Calculations on an indium-on-niobium substitution in 2H-NbS$_2$ (P6$_3$/mmc) (substituted fraction x = 1/8) with rVV10 yield a substitution energy of 3.81 eV. With PET-OMat-S (machine-learned potential), we obtain for a ruthenium-on-iridium substitution in V$_6$IrNi (Pm$\bar{3}$) (substituted fraction x = 1/4) a substitution energy of 0.93 eV. Calculations on a silver-on-tantalum substitution in Ta$_2$GaC MAX phase (P6$_3$/mmc) (substituted fraction x = 1/16) with rev-vdW-DF2 (remark: doubtful: it includes the strain energy of another functional's geometry) yield a substitution energy of 3.14 eV. Calculations on an indium-on-gallium substitution in WNi$_6$Ga (P4/mmm) (substituted fraction x = 1/4) with MS1 (remark: doubtful: it includes the strain energy of another functional's geometry) yield a substitution energy of 1.11 eV. With HSE06+D3(BJ), we obtain for As substituting for Se in InGa3Te3Se (P3m1) (1 in 4) (remark: doubtful: it includes the strain energy of another functional's geometry) a substitution energy of 1.65 eV. Calculations on Cd substituting for Al (site 3 of 3) in Ca2Ag4Al5 (Fmmm) (1 in 15) with r²SCAN+rVV10 yield a substitution energy of 0.13 eV. With r²SCAN, we obtain for a phosphorus-on-selenium substitution (next to 2 Ca and 4 La) in CaLa$_3$Se$_4$ (Cmmm) (substituted fraction x = 1/16) a substitution energy of 0.60 eV. With r²SCAN+D3(BJ)-ATM, we obtain for an antimony-on-tin substitution (site 4 of 4) in Sn$_4$S$_6$SeTe (P3m1) (substituted fraction x = 1/16) a substitution energy of 1.13 eV.